DFT results

| compound | system | theory | remark | energy barrier for migration along [2-1-10] of the pair formed by Ag on a Ru site and a Ru vacancy [eV] | energy barrier for migration along [01-10] of the pair formed by Ag on a Ru site and a Ru vacancy [eV] |
|---|---|---|---|---|---|
| Ag transport along the coincidence interface of Ru(0001) with TiN(111), Ti-terminated | matched at 16:13 surface cells, rotated by 13.9°, TiN strained by 0.3% and 0.3% | r²SCAN | this method missed its lab check; an idealized interface | 2.38 | 2.38 |